According to PBE0-D3(BJ)//ωB97X-D3(BJ), the gas-phase EI fragmentation ZrClBr + e⁻ → [ZrCl]⁺ + Br + 2e⁻ (remark: not checked against measurements) has a thermochemical threshold energy at 0 K of 11.25 eV. According to PBEsol on r2SCAN geometries, P on Ru's site at the top of the slip by 1/3[-12-10] on (10-10) in Ru [P6₃/mmc] (remark: not checked against measurements; the reference site may not be converged) has a segregation energy (on the site nearest the fault plane, negative if bound) of -0.585 eV and a segregation energy (on the lowest site near the fault, negative if bound) of -0.949 eV. At the optB88-vdW//rev-vdW-DF2 level, the reaction RuF5(g) + 7 [Al(CH3)2Cl]2(g) → RuAl2(s) + 5 Al(CH3)2F(g) + 7 Al(CH3)Cl2(g) + 11 CH3(g) (remark: this method missed its lab check, putting depositions too far uphill) shows an electronic reaction energy of 16.58 eV, a reaction free energy with each gas at 1 bar (200 °C) of 3.90 eV, a reaction free energy with each gas at 1 bar (300 °C) of 1.57 eV and a reaction free energy with each gas at 1 bar (400 °C) of -0.74 eV. According to PBEsol + Boltzmann transport with a constant mean free path, delta-YH₂ [Fm3̄m] (r2SCAN structure) (remark: the same calculation in r2SCAN missed its lab check) has an ordinary weak-field Hall coefficient at 295 K (negative if electron-like) of 0.128 ×10⁻¹⁰ m³/C. At the LAK ΔSCF on r2SCAN geometries level, an In atom (neighbours O at 2.03, 2.10, 2.14, 2.19 and 2.24 Å; nearest metal Zn at 2.90 Å) in amorphous indium zinc oxide with an atomic In:Zn ratio of 1:3 (defect-free, quenched sample 3) (remark: not checked against measurements; a learned potential made the glass) shows a core-level In 3d binding-energy shift (relative to its element's mean in the defect-free film) of -0.01 eV. According to r2SCAN+rVV10, α-cristobalite SiO₂(101) with an initial single-silanol density of 4.9 nm⁻², following HCl adsorption at 3.7 nm⁻² (1.63 nm² cell) has a mean Bader charge (added H bonded to 1 O) of 0.68 e and a mean H-O bond length (added H bonded to 1 O) of 1.024 Å. At the LAK on r2SCAN geometries level, an O atom (bonded to 2 In, 1 Ga and 1 Zn; 2.63 Å from the defect) at an O vacancy (charge +2; the missing O was bonded to 2 In and 2 Ga; nearest metals In at 2.2 Å, In at 2.5 Å, Ga at 2.5 Å, Ga at 2.6 Å and In at 3.0 Å) in amorphous phase of In-Ga-Zn-O with 2:1:1 cation stoichiometry (remark: such values missed their lab check; a learned potential made the glass; includes a lasting rearrangement of the glass) shows a quadrupole coupling C_Q of ¹⁷O of -3.44 MHz. At the DFT (r2SCAN) level, an O atom (neighbours Ga at 1.85 Å (which has 3 O), Zn at 2.11 Å (5 O), Zn at 2.15 Å (5 O), In at 2.30 Å (5 O); 2.78 Å from the defect) at an O vacancy (charge +1; the missing O was bonded to 2 In, 1 Ga and 1 Zn; nearest metals Ga at 1.8 Å, Zn at 1.9 Å, In at 2.7 Å, In at 2.8 Å and Zn at 3.3 Å) in amorphous phase of In-Ga-Zn-O with 2:1:2 cation stoichiometry (remark: a learned potential made the glass; this form is never the stable one in HSE06) shows a net s spin on the atom (in its PAW sphere) of 0.004 electrons and a net p spin on the atom (in its PAW sphere) of 0.045 electrons. At the scalar-relativistic Hartree-Fock level, an isolated system of one neutral rubidium atom and one neutral molybdenum atom (lowest electronic state found, relative to the separate atoms) (remark: not checked against measurements; the basis may hold a barely bound electron too tightly) shows an interaction energy (0.35 Å apart) of 6447.5 eV. According to r2SCAN+rVV10, a surface Al atom (bonded to 4 O and F, and to O of the adsorbate; 1.9 Å below the adsorbate-free surface's top heavy atom) beside intact adsorbed N2O on a-Al₂O₃ (7.2 F/nm²) (coverage 0.90 per nm²) (remark: one small patch, and a learned potential made the glass; the surface is metastable, as it has a lower form) has a shortest bond length Al-O of 1.82 Å, a longest bond length Al-O of 1.99 Å, a bond length Al-F of 1.82 Å and a bond length Al-O (to the adsorbate) of 2.11 Å. At the r2SCAN with spin–orbit coupling level, BaPd2Sb2 [P4/nmm] (r2SCAN structure) shows a product ρλ of resistivity and mean free path (constant mean free path, along a) of 14.1 ×10⁻¹⁶ Ω m², a product ρλ of resistivity and mean free path (constant mean free path, along c) of 75.4 ×10⁻¹⁶ Ω m² and a product ρλ of resistivity and mean free path (constant mean free path, from the conductivity's mean over directions) of 19.3 ×10⁻¹⁶ Ω m². At the B2GP-PLYP-D3(BJ)//ωB97X-D3(BJ) level, gaseous BiI2⁻ (triplet, anion of: bismuth diiodide) shows an electronic energy of the singlet relative to the triplet of 0.21 eV. According to ωB97M-V//r2SCAN+rVV10, O3 adsorbed on fluorinated rutile TiO2(110), with 5.2 terminal F and 5.2 bridging F per nm² (coverage 0.87 per nm², intact) (remark: not checked against measurements; depends on the slab's thickness; the surface is metastable, as it has a lower form) has an adsorption energy (negative if bound) of -0.22 eV. At the r2SCAN-D4/SMD//B3LYP-D4 level, the cleavage of the Si-N bond in Si(OH)₃-NHSiH₃ (Si3N4 cluster model) by aqueous HF in the presence of HCl (3 further explicit waters, etchant at 1 mol/L, its parts already together, associative path) (remark: this method missed its lab check; ωB97M-V's Si-N barriers are far below those from measured etch rates) shows a Gibbs energy barrier at 25 °C (largest rise from the reactants or any minimum reached first) of 21.7 kJ/mol and a log10 of the Eyring rate per bond in s⁻¹ (25 °C, 1 mol/L of preassociated etchant) of 9.0. At the r2SCAN+rVV10//rev-vdW-DF2 level, Al(C₂H₅)₂I adspecies on the Al termination of CuAl₂(001) (theta phase) (remark: the same calculation in rev-vdW-DF2 missed its lab check on binding energies) shows a harmonic free energy of adsorption at 10 Pa (200 °C) of -0.28 eV, a harmonic free energy of adsorption at 10 Pa (300 °C) of -0.01 eV and a harmonic free energy of adsorption at 10 Pa (400 °C) of 0.26 eV. At the DFT (r2SCAN) level, an added Ir atom in a-SiCN:H (H content 39 at.%) (charge +1, mean over cells) (remark: the glass is a bond-switching model) shows a Bader charge of Ir (at the transition state of migration) of -0.34 e, a net spin moment (at the transition state of migration) of 0 μB, a distance from Ir to its nearest atom (at the transition state of migration) of 1.64 Å and a strain energy of the glass (at the transition state of migration) of 6.73 eV.